crystal & symmetry & functional & Re ε$_{r}$ at 633 nm wavelength & ε$_{2}$ at 633 nm \\
\hline
Ca3LaRh8 & R3m & r²SCAN & -17 & 20 \\
La$_{2}$PtSn$_{4}$ & #38 & r²SCAN & 3.3 & 22 \\
V$_{2}$Fe$_{3}$Si & #194 & r²SCAN & 2.9 & 27 \\
BaAu$_{4}$In$_{3}$ & #123 & r²SCAN & -20 & 18 \\